Simulation summary

GGA-PBE run on CuAu-I ordered InGaAs2 [P-4m2], neutral Ga-on-As antisite, under +1.5% of biaxial strain in the (001) plane, 32-atom cell, from the pure elements finished: defect formation enthalpy ΔHf = 1.81 eV
LDA run on orthorhombic MgO₄SiZn [#24], neutral Zn monovacancy (VZn), relative to the pure elements, supercell of 28 atoms (remark: doubtful: it includes the strain energy of another functional's geometry) finished: defect formation enthalpy ΔHf = 7.10 eV
rev-vdW-DF2 run on tetragonal Pb₂SSe [#129], neutral Se-on-Pb antisite defect (SePb) (next to 1 S and 5 Se), relative to the pure elements, supercell of 32 atoms finished: defect formation enthalpy ΔHf = 2.24 eV
GGA-PBE run on cubic barium titanium tin oxide Ba₂TiSnO₆ [#225], neutral Ba monovacancy (VBa), relative to the pure elements, supercell of 30 atoms (remark: doubtful: it includes the strain energy of another functional's geometry) finished: defect formation enthalpy ΔHf = 8.35 eV
r²SCAN run on orthorhombic copper tantalum oxide CuTaO₃ [#63], neutral O monovacancy (VO) (3-fold site), relative to the pure elements, supercell of 30 atoms (remark: doubtful: it relaxed to a cell whose proportions differ from the given one's by over 8%) finished: defect formation enthalpy ΔHf = 4.51 eV
GGA-PBE run on GeSi5C5Sn [P3m1], neutral Ge-on-C antisite (site 2 of 5), 36-atom cell, from the pure elements (remark: doubtful: it includes the strain energy of another functional's geometry) finished: defect formation enthalpy ΔHf = 2.27 eV
LDA run on tetragonal Ga₄NP₃ [#115], neutral P monovacancy (VP) (site 1 of 2), relative to the pure elements, supercell of 32 atoms (remark: doubtful: it includes the strain energy of another functional's geometry) finished: defect formation enthalpy ΔHf = 2.99 eV
BLYP run on Ta8C5 [R-3m], neutral Ta vacancy (3-fold site), 26-atom cell, Ta-rich (remark: doubtful: it includes the strain energy of another functional's geometry) finished: defect formation enthalpy ΔHf = 2.07 eV
MACE-MPA-0 (machine-learned potential) run on rhombohedral scandium aluminum indium oxide ScAl₂InO₆ [#146], neutral Al monovacancy (VAl) (site 2 of 2), relative to the pure elements, supercell of 40 atoms finished: defect formation enthalpy ΔHf = 11.10 eV
MACE-MPA-0 (machine-learned potential) run on triclinic Ge₁₂PbSi₁₀Sn [#1], neutral Si monovacancy (VSi) (site 6 of 10), relative to the pure elements, supercell of 24 atoms finished: defect formation enthalpy ΔHf = 1.51 eV
PET-OMat-S (machine-learned potential) run on rhombohedral GeSb₂Se₂Te₂ [#160], neutral Te monovacancy (VTe) (3-fold site), relative to the pure elements, supercell of 28 atoms (remark: doubtful: it includes the strain energy of another functional's geometry) finished: defect formation enthalpy ΔHf = 1.19 eV
LDA run on Janus SnSSe [P3m1], neutral F interstitial, 27-atom cell, from the pure elements (remark: doubtful: it includes the strain energy of another functional's geometry) finished: defect formation enthalpy ΔHf = -1.78 eV
GGA-PBE run on rhombohedral gallium aluminum oxide GaAlO₃ [#148], neutral Al-on-Ga antisite defect (AlGa), relative to the pure elements, supercell of 40 atoms (remark: doubtful: it includes the strain energy of another functional's geometry) finished: defect formation enthalpy ΔHf = -3.00 eV
r2SCAN+SOC run on α-PtTi, neutral Ti-on-Pt antisite defect (TiPt), 32-atom cell, Ti-rich growth conditions (remark: doubtful: it includes the strain energy of another functional's geometry) finished: defect formation enthalpy ΔHf = -0.05 eV
r²SCAN run on trigonal AsGa₃P₂ [#156], neutral Ga monovacancy (VGa) (next to 4 P), relative to the pure elements, supercell of 24 atoms finished: defect formation enthalpy ΔHf = 4.48 eV
GGA-PBE run on NiAs-type SnCu [P63/mmc], neutral Sn vacancy, 32-atom cell, Cu-rich (remark: doubtful: it includes the strain energy of another functional's geometry) finished: defect formation enthalpy ΔHf = 1.63 eV
PET-OMat-S (machine-learned potential) run on trigonal hafnium zirconium sulfide HfZr₂S₆ [#164], neutral H in an interstitial position (Hᵢ), relative to the pure elements, supercell of 36 atoms finished: defect formation enthalpy ΔHf = 0.62 eV
PET-OMat-S (machine-learned potential) run on RhAl3 [Pm-3m], neutral Al-on-Rh antisite, 32-atom cell, Rh-rich finished: defect formation enthalpy ΔHf = 3.17 eV
PBE+D3(BJ) run on Bi4Se3Te3 [Pm], neutral Bi vacancy (site 3 of 8), 40-atom cell, from the pure elements finished: defect formation enthalpy ΔHf = 2.70 eV
GGA-PBE run on tetragonal Al₄AsP₂Sb [#111], neutral As monovacancy (VAs), relative to the pure elements, supercell of 32 atoms finished: defect formation enthalpy ΔHf = 3.06 eV
GGA-PBEsol run on trigonal calcium silver arsenide CaAgAs [#157], neutral Ca monovacancy (VCa), relative to the pure elements, supercell of 27 atoms (remark: doubtful: it includes the strain energy of another functional's geometry) finished: defect formation enthalpy ΔHf = 3.84 eV
r²SCAN run on AlB2-type manganese diboride [#191], neutral B monovacancy (VB), 24-atom cell, Mn-rich growth conditions finished: defect formation enthalpy ΔHf = 0.89 eV
MACE-MPA-0 (machine-learned potential) run on rhombohedral Al₂CS [#166], neutral S-on-Al antisite defect (SAl), relative to the pure elements, supercell of 28 atoms finished: defect formation enthalpy ΔHf = 3.64 eV
MACE-MPA-0 (machine-learned potential) run on Hf3Zr2N5 [C2/m], neutral N vacancy (site 1 of 3), 30-atom cell, from the pure elements finished: defect formation enthalpy ΔHf = 3.13 eV